Ta5Ru [Cmmm]
functional: HISS
average DOS within approximately ±0.4 eV of the Fermi level: 0.617 states/eV per atom

A15 Mo3Ge [Pm-3n]
functional: EV93
average DOS within approximately ±0.4 eV of the Fermi level: 0.502 states/eV per atom

ZrTiPt2Ni2Cd2 [P-4m2], 1/1 superlattice
functional: DFT-LDA
average DOS within approximately ±0.4 eV of the Fermi level: 0.757 states/eV per atom

Ba2Ga6SiGe [Aem2], 2/2 superlattice
functional: DFT (PBEsol)
remark: doubtful
average DOS within approximately ±0.4 eV of the Fermi level: 0.317 states/eV per atom

TiCrAu10 [Pmma], 2/2 superlattice
functional: BLYP
average DOS within approximately ±0.4 eV of the Fermi level: 0.602 states/eV per atom
spin polarization ratio near the Fermi energy: 16.63 %
largest atomic spin magnetic moment: 3.942 μB

CoIrAl2 [P4/mmm], 3/3 superlattice
functional: DFT (r2SCAN)
average DOS within approximately ±0.4 eV of the Fermi level: 0.233 states/eV per atom
spin polarization ratio near the Fermi energy: 34.50 %
largest atomic spin magnetic moment: 0.542 μB

Ta3Ga [Cmcm]
functional: DFT (r2SCAN)
average DOS within approximately ±0.4 eV of the Fermi level: 0.500 states/eV per atom

In2AsP [P4/mmm], 1/1 superlattice
functional: DFT (PBEsol)
average DOS within approximately ±0.4 eV of the Fermi level: 0.509 states/eV per atom

Ni2Sn2Al [P-3m1]
functional: DFT (r2SCAN)
average DOS within approximately ±0.4 eV of the Fermi level: 0.444 states/eV per atom

Ti2Ta2Ru2Co3Ni3 [R3m], 1 + 1 superlattice
functional: DFT (r2SCAN)
average DOS within approximately ±0.4 eV of the Fermi level: 1.257 states/eV per atom

Fe3Ir4Cu [P4/mmm]
functional: DFT (r2SCAN)
remark: not the ground state
average DOS within approximately ±0.4 eV of the Fermi level: 1.030 states/eV per atom
spin polarization ratio near the Fermi energy: 10.40 %
largest atomic spin magnetic moment: 3.111 μB

TaRh [P4/mmm]
functional: DFT (r2SCAN)
average DOS within approximately ±0.4 eV of the Fermi level: 0.743 states/eV per atom